{"compound": "amorphous In-Ga-Zn oxide (In:Ga:Zn = 1:1:4)", "system": "H atom (neighbours Zn at 1.63 Å (which has 3 O), Zn at 1.98 Å (4 O); nearest O at 2.72 and 2.72 Å) at interstitial H (charge -1; as H on metal; nearest metals Zn at 1.6 Å, Zn at 2.0 Å, Zn at 2.5 Å, Zn at 2.7 Å and Zn at 3.1 Å)", "method": "r²SCAN", "remark": "such values missed their lab check, which had only other elements; a learned potential made the glass; usually not the lowest form at this charge", "²H QCC (C_Q) [MHz]": 0.053, "asymmetry parameter η of the electric field gradient tensor": 0.30}
{"compound": "Ga-Zn-O in the amorphous phase (Ga:Zn at. ratio 2:1)", "system": "H atom (of a hydroxyl; nearest O at 0.995 and 1.71 Å; its O has Zn at 1.95 Å (which has 4 O), Zn at 2.04 Å (2 O), Zn at 2.08 Å (5 O)) at interstitial H (charge -1; as a hydroxyl; nearest metals Zn at 2.4 Å, Zn at 2.5 Å, Zn at 2.6 Å, Zn at 2.8 Å and Ga at 2.8 Å)", "method": "LAK on r²SCAN geometries", "remark": "such values missed their lab check, which had only other elements; a learned potential made the glass; metals trap two of the electrons, and in HSE06 such forms are almost never as stable as charge +1; includes a lasting rearrangement of the glass", "²H QCC (C_Q) [MHz]": 0.204, "asymmetry parameter η of the electric field gradient tensor": 0.01}
{"compound": "amorphous InGaZnO4 of low density (5.24 g/cm³)", "system": "H atom (of a hydroxyl; nearest O at 0.971 and 2.09 Å; its O has Zn at 2.05 Å (which has 5 O), In at 2.15 Å (6 O)) at interstitial H (charge -1; as a hydroxyl; nearest metals Zn at 2.7 Å, In at 2.7 Å, Ga at 3.0 Å, Ga at 3.1 Å and In at 3.2 Å)", "method": "HSE06 on r²SCAN geometries", "remark": "such values missed their lab check, which had only other elements; a learned potential made the glass; metals trap two of the electrons, and in HSE06 such forms are almost never as stable as charge +1; includes a lasting rearrangement of the glass", "²H QCC (C_Q) [MHz]": 0.281, "asymmetry parameter η of the electric field gradient tensor": 0.04}
{"compound": "In-Ga-O in the amorphous phase (In:Ga at. ratio 3:1)", "system": "H atom (neighbours In at 1.78 Å (which has 5 O), In at 2.36 Å (5 O); nearest O at 2.54 and 2.67 Å) at an O vacancy holding one H (charge -1; as H on metal; the missing O was bonded to 3 In and 1 Ga; nearest metals Ga at 1.3 Å, In at 1.7 Å, In at 2.6 Å, In at 2.6 Å and In at 3.7 Å)", "method": "LAK on r²SCAN geometries", "remark": "such values missed their lab check, which had only other elements; a learned potential made the glass; metals trap two of the electrons, and in HSE06 such forms are almost never as stable as charge +1", "²H QCC (C_Q) [MHz]": 0.058, "asymmetry parameter η of the electric field gradient tensor": 0.09}
{"compound": "amorphous phase of In-Ga-Zn-O with 1:3:2 cation stoichiometry", "system": "H atom (of a hydroxyl; nearest O at 0.974 and 2.01 Å; its O has Zn at 2.07 Å (which has 4 O), In at 2.12 Å (5 O)) at interstitial H (charge +1; as a hydroxyl; nearest metals Zn at 2.4 Å, Zn at 2.5 Å, In at 2.6 Å, Ga at 2.6 Å and In at 2.7 Å)", "method": "r²SCAN", "remark": "such values missed their lab check, which had only other elements; a learned potential made the glass", "²H QCC (C_Q) [MHz]": 0.266, "asymmetry parameter η of the electric field gradient tensor": 0.03}
{"compound": "amorphous phase of In-Ga-Zn-O with 1:3:6 cation stoichiometry", "system": "H atom (neighbours Zn at 1.56 Å (which has 3 O); nearest O at 2.62 and 2.67 Å) at interstitial H (charge -1; as H on metal; nearest metals Zn at 1.6 Å, Ga at 2.4 Å, Zn at 2.8 Å, Zn at 2.9 Å and Zn at 3.0 Å)", "method": "r²SCAN", "remark": "such values missed their lab check, which had only other elements; a learned potential made the glass; usually not the lowest form at this charge", "²H QCC (C_Q) [MHz]": 0.071, "asymmetry parameter η of the electric field gradient tensor": 0.02}
{"compound": "In-Ga-O in the amorphous phase (In:Ga at. ratio 1:5)", "system": "H atom (of a hydroxyl; nearest O at 1.019 and 1.52 Å; its O has Ga at 1.85 Å (which has 4 O), Ga at 1.97 Å (5 O)) at interstitial H (charge -1; as a hydroxyl; nearest metals Ga at 2.5 Å, Ga at 2.5 Å, Ga at 2.7 Å, Ga at 3.0 Å and Ga at 3.1 Å)", "method": "r²SCAN", "remark": "such values missed their lab check, which had only other elements; a learned potential made the glass; metals trap two of the electrons, and in HSE06 such forms are almost never as stable as charge +1; includes a lasting rearrangement of the glass", "²H QCC (C_Q) [MHz]": 0.153, "asymmetry parameter η of the electric field gradient tensor": 0.16}
{"compound": "amorphous phase of In-Ga-Zn-O with 2:1:1 cation stoichiometry", "system": "H atom (of a hydroxyl; nearest O at 0.968 and 2.55 Å; its O has In at 2.24 Å (which has 5 O), In at 2.35 Å (6 O), In at 2.48 Å (4 O)) at interstitial H (charge -1; as a hydroxyl; nearest metals In at 2.7 Å, In at 2.8 Å, In at 2.9 Å, Ga at 2.9 Å and Ga at 2.9 Å)", "method": "HSE06 on r²SCAN geometries", "remark": "such values missed their lab check, which had only other elements; a learned potential made the glass; metals trap two of the electrons, and in HSE06 such forms are almost never as stable as charge +1; includes a lasting rearrangement of the glass", "²H QCC (C_Q) [MHz]": 0.301, "asymmetry parameter η of the electric field gradient tensor": 0.05}
{"compound": "Ga-Zn-O in the amorphous phase (Ga:Zn at. ratio 1:5)", "system": "H atom (neighbours Zn at 1.70 Å (which has 3 O), Zn at 1.76 Å (3 O); nearest O at 2.80 and 2.83 Å) at interstitial H (charge -1; as H on metal; nearest metals Zn at 1.7 Å, Zn at 1.8 Å, Zn at 2.6 Å, Zn at 3.3 Å and Zn at 3.3 Å)", "method": "r²SCAN", "remark": "such values missed their lab check, which had only other elements; a learned potential made the glass; usually not the lowest form at this charge", "²H QCC (C_Q) [MHz]": 0.066, "asymmetry parameter η of the electric field gradient tensor": 0.10}
{"compound": "amorphous phase of In-Ga-Zn-O with 3:1:2 cation stoichiometry", "system": "H atom (neighbours In at 1.98 Å (which has 4 O), In at 2.08 Å (5 O); nearest O at 2.53 and 2.58 Å) at an O vacancy holding one H (charge -1; as H on metal; the missing O was bonded to 3 In and 1 Zn; nearest metals In at 1.7 Å, In at 2.1 Å, In at 2.5 Å, In at 2.7 Å and Zn at 3.7 Å)", "method": "r²SCAN", "remark": "such values missed their lab check, which had only other elements; a learned potential made the glass; it may ionize in a larger cell; metals trap two of the electrons, and in HSE06 such forms are almost never as stable as charge +1", "²H QCC (C_Q) [MHz]": 0.037, "asymmetry parameter η of the electric field gradient tensor": 0.13}
{"compound": "In-Ga-O in the amorphous phase (In:Ga at. ratio 2:1)", "system": "H atom (of a hydroxyl; nearest O at 1.012 and 1.59 Å; its O has In at 2.20 Å (which has 5 O), In at 2.23 Å (6 O), In at 2.25 Å (6 O)) at an O vacancy holding two H (charge +2; as one H on metal and a hydroxyl; the missing O was bonded to 4 In; nearest metals In at 2.1 Å, In at 2.2 Å, In at 2.3 Å, In at 2.6 Å and In at 3.6 Å)", "method": "HSE06 on r²SCAN geometries", "remark": "such values missed their lab check, which had only other elements; a learned potential made the glass", "²H QCC (C_Q) [MHz]": 0.169, "asymmetry parameter η of the electric field gradient tensor": 0.09}
{"compound": "amorphous phase of In-Ga-Zn-O with 5:1:6 cation stoichiometry", "system": "H atom (neighbours Zn at 1.75 Å (which has 3 O), In at 1.89 Å (5 O); nearest O at 2.82 and 2.84 Å) at an O vacancy holding one H (charge +1; as H on metal; the missing O was bonded to 1 In, 1 Ga and 2 Zn; nearest metals Zn at 1.9 Å, In at 2.0 Å, Ga at 2.9 Å, Zn at 3.5 Å and Zn at 3.6 Å)", "method": "r²SCAN", "remark": "such values missed their lab check, which had only other elements; a learned potential made the glass; includes a lasting rearrangement of the glass", "²H QCC (C_Q) [MHz]": 0.055, "asymmetry parameter η of the electric field gradient tensor": 0.28}
{"compound": "amorphous In-Ga-Zn oxide (In:Ga:Zn = 3:1:1)", "system": "H atom (neighbours Ga at 1.66 Å (which has 4 O), In at 1.92 Å (5 O); nearest O at 2.50 and 2.65 Å; H at 2.29 Å) at an O vacancy holding two H (charge 0; as two H on metals; the missing O was bonded to 3 In and 1 Ga; nearest metals Ga at 1.8 Å, In at 2.3 Å, In at 2.7 Å, In at 2.7 Å and In at 3.4 Å)", "method": "r²SCAN", "remark": "such values missed their lab check, which had only other elements; a learned potential made the glass", "²H QCC (C_Q) [MHz]": 0.074, "asymmetry parameter η of the electric field gradient tensor": 0.14}
{"compound": "amorphous phase of In-Ga-Zn-O with 5:1:3 cation stoichiometry", "system": "H atom (neighbours In at 1.87 Å (which has 4 O), In at 1.96 Å (4 O); nearest O at 2.71 and 2.84 Å) at an O vacancy holding two H (charge +2; as one H on metal and a hydroxyl; the missing O was bonded to 3 In and 1 Zn; nearest metals In at 2.1 Å, In at 2.1 Å, In at 2.6 Å, Zn at 2.7 Å and In at 3.6 Å)", "method": "r²SCAN", "remark": "such values missed their lab check, which had only other elements; a learned potential made the glass; includes a lasting rearrangement of the glass", "²H QCC (C_Q) [MHz]": 0.064, "asymmetry parameter η of the electric field gradient tensor": 0.04}
{"compound": "amorphous Ga2O3 (a-Ga2O3)", "system": "H atom (neighbours Ga at 1.56 Å (which has 3 O), Ga at 1.92 Å (4 O); nearest O at 2.17 and 2.56 Å) at an O vacancy holding one H (charge +1; as H on metal; the missing O was bonded to 4 Ga; nearest metals Ga at 1.8 Å, Ga at 2.1 Å, Ga at 2.2 Å, Ga at 2.3 Å and Ga at 3.4 Å)", "method": "LAK on r²SCAN geometries", "remark": "such values missed their lab check, which had only other elements; a learned potential made the glass", "²H QCC (C_Q) [MHz]": 0.088, "asymmetry parameter η of the electric field gradient tensor": 0.32}
{"compound": "amorphous phase of In-Ga-Zn-O with 1:4:1 cation stoichiometry", "system": "H atom (of a hydroxyl; nearest O at 0.984 and 1.87 Å; its O has Ga at 1.86 Å (which has 4 O), Zn at 1.99 Å (4 O)) at interstitial H (charge -1; as a hydroxyl; nearest metals Ga at 2.4 Å, Zn at 2.5 Å, Zn at 2.5 Å, Ga at 2.8 Å and In at 3.0 Å)", "method": "r²SCAN", "remark": "such values missed their lab check, which had only other elements; a learned potential made the glass; it may ionize in a larger cell; metals trap two of the electrons, and in HSE06 such forms are almost never as stable as charge +1", "²H QCC (C_Q) [MHz]": 0.232, "asymmetry parameter η of the electric field gradient tensor": 0.09}
{"compound": "In-Zn-O in the amorphous phase (In:Zn at. ratio 1:3)", "system": "H atom (of a hydroxyl; nearest O at 0.996 and 1.75 Å; its O has Zn at 1.98 Å (which has 4 O), In at 2.17 Å (5 O), Zn at 2.33 Å (5 O)) at interstitial H (charge +1; as a hydroxyl; nearest metals Zn at 2.5 Å, In at 2.6 Å, Zn at 2.6 Å, Zn at 2.6 Å and Zn at 2.6 Å)", "method": "LAK on r²SCAN geometries", "remark": "such values missed their lab check, which had only other elements; a learned potential made the glass", "²H QCC (C_Q) [MHz]": 0.203, "asymmetry parameter η of the electric field gradient tensor": 0.04}
{"compound": "amorphous In-Ga-Zn oxide (In:Ga:Zn = 2:2:1)", "system": "H atom (neighbours Ga at 1.57 Å (which has 3 O); nearest O at 2.74 and 2.78 Å) at interstitial H (charge -1; as H on metal; nearest metals Ga at 1.6 Å, Ga at 2.4 Å, Zn at 2.5 Å, Zn at 3.0 Å and In at 3.5 Å)", "method": "LAK on r²SCAN geometries", "remark": "such values missed their lab check, which had only other elements; a learned potential made the glass; usually not the lowest form at this charge; includes a lasting rearrangement of the glass", "²H QCC (C_Q) [MHz]": 0.077, "asymmetry parameter η of the electric field gradient tensor": 0.08}
{"compound": "amorphous phase of In-Ga-Zn-O with 2:3:1 cation stoichiometry", "system": "H atom (of a hydroxyl; nearest O at 1.000 and 1.75 Å; its O has Ga at 2.01 Å (which has 5 O), Zn at 2.05 Å (5 O), Ga at 2.14 Å (5 O)) at interstitial H (charge -1; as a hydroxyl; nearest metals Zn at 2.5 Å, Ga at 2.5 Å, Ga at 2.6 Å, Ga at 2.8 Å and Ga at 3.2 Å)", "method": "LAK on r²SCAN geometries", "remark": "such values missed their lab check, which had only other elements; a learned potential made the glass; metals trap two of the electrons, and in HSE06 such forms are almost never as stable as charge +1", "²H QCC (C_Q) [MHz]": 0.192, "asymmetry parameter η of the electric field gradient tensor": 0.02}
{"compound": "amorphous phase of In-Ga-Zn-O with 1:2:1 cation stoichiometry", "system": "H atom (neighbours Ga at 1.55 Å (which has 3 O); nearest O at 2.72 and 2.84 Å) at an O vacancy holding one H (charge +1; as H on metal; the missing O was bonded to 3 Ga; nearest metals Ga at 1.7 Å, Ga at 2.7 Å, Zn at 3.2 Å, Ga at 3.3 Å and Zn at 3.5 Å)", "method": "HSE06 on r²SCAN geometries", "remark": "such values missed their lab check, which had only other elements; a learned potential made the glass", "²H QCC (C_Q) [MHz]": 0.078, "asymmetry parameter η of the electric field gradient tensor": 0.04}
{"compound": "amorphous phase of In-Ga-Zn-O with 4:2:3 cation stoichiometry", "system": "H atom (neighbours In at 1.80 Å (which has 5 O), In at 2.25 Å (5 O); nearest O at 2.46 and 2.77 Å) at an O vacancy holding two H (charge +2; as one H on metal and a hydroxyl; the missing O was bonded to 3 In; nearest metals In at 2.1 Å, In at 2.5 Å, Zn at 2.8 Å, In at 2.9 Å and Zn at 3.4 Å)", "method": "HSE06 on r²SCAN geometries", "remark": "such values missed their lab check, which had only other elements; a learned potential made the glass", "²H QCC (C_Q) [MHz]": 0.055, "asymmetry parameter η of the electric field gradient tensor": 0.11}
{"compound": "Ga-Zn-O in the amorphous phase (Ga:Zn at. ratio 1:2)", "system": "H atom (neighbours Ga at 1.68 Å (which has 4 O), Zn at 1.71 Å (3 O); nearest O at 2.45 and 2.68 Å) at an O vacancy holding one H (charge +1; as H on metal; the missing O was bonded to 1 Ga and 3 Zn; nearest metals Ga at 1.8 Å, Zn at 1.9 Å, Zn at 2.4 Å, Zn at 3.0 Å and Zn at 3.2 Å)", "method": "r²SCAN", "remark": "such values missed their lab check, which had only other elements; a learned potential made the glass", "²H QCC (C_Q) [MHz]": 0.075, "asymmetry parameter η of the electric field gradient tensor": 0.26}
{"compound": "Ga-Zn-O in the amorphous phase (Ga:Zn at. ratio 5:1)", "system": "H atom (neighbours Ga at 1.54 Å (which has 3 O), Ga at 1.81 Å (5 O); nearest O at 2.41 and 2.50 Å) at interstitial H (charge -1; as H on metal; nearest metals Ga at 1.5 Å, Ga at 1.8 Å, Ga at 3.0 Å, Ga at 3.1 Å and Ga at 3.2 Å)", "method": "HSE06 on r²SCAN geometries", "remark": "such values missed their lab check, which had only other elements; a learned potential made the glass; usually not the lowest form at this charge", "²H QCC (C_Q) [MHz]": 0.118, "asymmetry parameter η of the electric field gradient tensor": 0.08}
{"compound": "Ga-Zn-O in the amorphous phase (Ga:Zn at. ratio 1:1)", "system": "H atom (of a hydroxyl; nearest O at 0.972 and 2.28 Å; its O has Ga at 1.87 Å (which has 4 O), Ga at 2.06 Å (5 O)) at interstitial H (charge +1; as a hydroxyl; nearest metals Ga at 2.4 Å, Ga at 2.4 Å, Ga at 2.9 Å, Ga at 3.1 Å and Ga at 3.7 Å)", "method": "r²SCAN", "remark": "such values missed their lab check, which had only other elements; a learned potential made the glass", "²H QCC (C_Q) [MHz]": 0.278, "asymmetry parameter η of the electric field gradient tensor": 0.10}
{"compound": "In-Zn-O in the amorphous phase (In:Zn at. ratio 1:2)", "system": "H atom (neighbours Zn at 1.61 Å (which has 3 O), Zn at 1.76 Å (3 O); nearest O at 2.76 and 2.77 Å) at an O vacancy holding one H (charge +1; as H on metal; the missing O was bonded to 1 In and 3 Zn; nearest metals Zn at 1.6 Å, Zn at 2.3 Å, In at 2.3 Å, Zn at 2.9 Å and Zn at 3.6 Å)", "method": "HSE06 on r²SCAN geometries", "remark": "such values missed their lab check, which had only other elements; a learned potential made the glass; includes a lasting rearrangement of the glass; the sign means little, as η is near 1", "²H QCC (C_Q) [MHz]": -0.048, "asymmetry parameter η of the electric field gradient tensor": 0.98}